1. w-AlN, Hf replacing Al complexed with Zr replacing Al, charge -1, spin 1/2, about Cs symmetry, nucleus: Al with 4 N at 1.88 to 1.90 Å, 5.41 Å from the atom with the most spin, mean of 2 alike: r²SCAN on HSE06 geometries (remark: the isotropic part lacks core polarization) a_iso(²⁷Al) 9.28 MHz, axial part b of the aluminum-27 hyperfine interaction (A∥ = A_iso + 2b) 0.55 MHz